MoN₃Ta₂ (space group P6̄, no. 174)
functional: LAK
remark: doubtful: it includes the strain energy of another functional's geometry
energy of formation: -0.89 eV/atom

Ge₂HfO₈Si (space group Cmm2, no. 35)
functional: DFT (r2SCAN)
energy of formation: -2.45 eV/atom